| Compound | Symmetry | Case | Theory | Remark | Result |
|---|---|---|---|---|---|
| AgNiLa2 | P21/m | Ag_La^× (next to 3 Ag and 4 Ni), 32-atom cell | r²SCAN | - | mean radial shift ⟨Δr⟩ of the defect's first neighbours (negative if inward) 0.028 Å; largest displacement of a host atom 0.274 Å |
| Fe2Co3Ge | P-3m1 | neutral Co-on-Fe antisite, 36-atom cell | r²SCAN | doubtful: the result may have an error that comes from the set-up or the analysis | mean radial shift ⟨Δr⟩ of the defect's first neighbours (negative if inward) -0.002 Å |
| Ga7P3As3Sb | Cm | Va_P^× (site 3 of 3), 42-atom cell | r²SCAN | - | mean radial shift ⟨Δr⟩ of the defect's first neighbours (negative if inward) -0.142 Å; largest displacement of a host atom 0.533 Å |
| InAu5Mn | P4/mmm | Va_In^×, 28-atom cell | r²SCAN | - | mean radial shift ⟨Δr⟩ of the defect's first neighbours (negative if inward) -0.041 Å; largest displacement of a host atom 0.041 Å |
| Ga2CuTe4 | P-42m | Ga_Cu^×, 28-atom cell | r²SCAN | - | mean radial shift ⟨Δr⟩ of the defect's first neighbours (negative if inward) 0.077 Å; largest displacement of a host atom 0.105 Å |
| ordered NbAs0.25P0.75 | Pmm2 | Va_Nb^× (site 6 of 6), 32-atom cell | r²SCAN | - | mean radial shift ⟨Δr⟩ of the defect's first neighbours (negative if inward) 0.004 Å; largest displacement of a host atom 0.059 Å |
| Ga4AlP5 | R3m | neutral Ga vacancy (site 1 of 4), 40-atom cell | r²SCAN | - | mean radial shift ⟨Δr⟩ of the defect's first neighbours (negative if inward) -0.016 Å; largest displacement of a host atom 0.042 Å |
| Hf2Ni9Al | P4/mmm | neutral Ni vacancy (site 4 of 4), 48-atom cell | r²SCAN | - | mean radial shift ⟨Δr⟩ of the defect's first neighbours (negative if inward) -0.019 Å; largest displacement of a host atom 0.110 Å |
| Sn3Ge4Se2Te5 | Cm | neutral Ge vacancy (site 1 of 4), 42-atom cell | r²SCAN | - | mean radial shift ⟨Δr⟩ of the defect's first neighbours (negative if inward) 0.089 Å; largest displacement of a host atom 0.286 Å |
| Hf6SiBi2 | P31m | Va_Bi^×, 27-atom cell | r²SCAN | - | mean radial shift ⟨Δr⟩ of the defect's first neighbours (negative if inward) -0.064 Å; largest displacement of a host atom 0.183 Å |
| GaNiPt2 | P4/mmm | Pt_Ga^×, 32-atom cell | r²SCAN | - | mean radial shift ⟨Δr⟩ of the defect's first neighbours (negative if inward) 0.019 Å; largest displacement of a host atom 0.053 Å |
| Fe3CrV4 | P4/mmm | Va_Cr^×, 32-atom cell | r²SCAN | doubtful | mean radial shift ⟨Δr⟩ of the defect's first neighbours (negative if inward) -0.016 Å; largest displacement of a host atom 0.044 Å |
| Al5In | P4/mmm | Va_Al^× (site 3 of 3), 54-atom cell | r²SCAN | - | mean radial shift ⟨Δr⟩ of the defect's first neighbours (negative if inward) -0.050 Å; largest displacement of a host atom 0.119 Å |
| NiPt4Ba2Ge3 | P-4m2 | Va_Pt^× (site 2 of 3), 30-atom cell | r²SCAN | - | mean radial shift ⟨Δr⟩ of the defect's first neighbours (negative if inward) 0.050 Å; largest displacement of a host atom 0.198 Å |
| Au5Sr4Ge3 | Cm | Va_Au^× (site 1 of 5), 36-atom cell | r²SCAN | - | mean radial shift ⟨Δr⟩ of the defect's first neighbours (negative if inward) -0.022 Å; largest displacement of a host atom 0.175 Å |
| Ga3Co2Mn | P4/mmm | Va_Co^×, 24-atom cell | r²SCAN | doubtful | mean radial shift ⟨Δr⟩ of the defect's first neighbours (negative if inward) -0.017 Å; largest displacement of a host atom 0.055 Å |
| InNbTi2 | P4/mmm | In_Nb^×, 32-atom cell | r²SCAN | - | mean radial shift ⟨Δr⟩ of the defect's first neighbours (negative if inward) 0.067 Å; largest displacement of a host atom 0.067 Å |
| ZrTa5C6 | P2/m | neutral Ta vacancy (site 3 of 3), 24-atom cell | r²SCAN | - | mean radial shift ⟨Δr⟩ of the defect's first neighbours (negative if inward) 0.068 Å; largest displacement of a host atom 0.107 Å |
| In3Ga3AlAs7 | P1 | neutral Al-on-As antisite (site 5 of 7), 28-atom cell | r²SCAN | - | mean radial shift ⟨Δr⟩ of the defect's first neighbours (negative if inward) 0.024 Å; largest displacement of a host atom 0.084 Å |
| Cr5NaSe8 | C2/m | Va_Se^× (site 1 of 4), 28-atom cell | r²SCAN | - | mean radial shift ⟨Δr⟩ of the defect's first neighbours (negative if inward) 0.051 Å |
| TaHf3Se8 | P-3m1 | Ta_Hf^× (site 1 of 2), 36-atom cell | r2SCAN+D3(BJ) | - | mean radial shift ⟨Δr⟩ of the defect's first neighbours (negative if inward) -0.042 Å; largest displacement of a host atom 0.047 Å |
| ordered Ga0.875Al0.125Se | P3m1 | Se_Ga^× (site 6 of 7), 48-atom cell | r2SCAN+D3(BJ) | - | mean radial shift ⟨Δr⟩ of the defect's first neighbours (negative if inward) 0.236 Å; largest displacement of a host atom 0.630 Å |
| MgZr2Pd9 | P4/mmm | neutral Mg-on-Pd antisite (site 2 of 4), 24-atom cell | r²SCAN | - | mean radial shift ⟨Δr⟩ of the defect's first neighbours (negative if inward) 0.035 Å; largest displacement of a host atom 0.149 Å |
| SnZnKCs | Amm2 | Cs_K^×, 32-atom cell | r²SCAN | - | mean radial shift ⟨Δr⟩ of the defect's first neighbours (negative if inward) 0.051 Å; largest displacement of a host atom 0.287 Å |
| Mg2GaAl3O8 | R3m | neutral Mg-on-Al antisite, 56-atom cell | r²SCAN | - | mean radial shift ⟨Δr⟩ of the defect's first neighbours (negative if inward) 0.118 Å; largest displacement of a host atom 0.139 Å |
| Ge7Si | Pm | neutral Ge vacancy (site 1 of 14), 32-atom cell | PBEsol | - | mean radial shift ⟨Δr⟩ of the defect's first neighbours (negative if inward) -0.298 Å; largest displacement of a host atom 0.587 Å |
| CrPt6Ni | P4/mmm | neutral Pt vacancy (next to 4 Ni and 8 Pt), 32-atom cell | r²SCAN | - | mean radial shift ⟨Δr⟩ of the defect's first neighbours (negative if inward) -0.046 Å; largest displacement of a host atom 0.066 Å |
| ordered Cd0.75Hg0.25Se | Pm | Cd_Hg^×, under -1.2% of biaxial strain in the (100) plane ({0001} on the underlying hexagonal axes), 32-atom cell | PBEsol | - | mean radial shift ⟨Δr⟩ of the defect's first neighbours (negative if inward) -0.019 Å; largest displacement of a host atom 0.020 Å |
| GaSeS | P1 | Va_S^× (3-fold site), 36-atom cell | r²SCAN | - | mean radial shift ⟨Δr⟩ of the defect's first neighbours (negative if inward) -0.017 Å; largest displacement of a host atom 0.726 Å |
| Cu3Ti4O12 | Im-3 | Va_Cu^×, 38-atom cell | r²SCAN | - | mean radial shift ⟨Δr⟩ of the defect's first neighbours (negative if inward) 0.189 Å; largest displacement of a host atom 0.195 Å |
| CuInSiSe4 | I-4 | neutral In-on-Cu antisite, 35-atom cell | r²SCAN | - | mean radial shift ⟨Δr⟩ of the defect's first neighbours (negative if inward) 0.499 Å; largest displacement of a host atom 0.529 Å |
| Mo4P3As5 | Cm | neutral As vacancy (site 5 of 5), 36-atom cell | r²SCAN | - | mean radial shift ⟨Δr⟩ of the defect's first neighbours (negative if inward) -0.013 Å; largest displacement of a host atom 0.184 Å |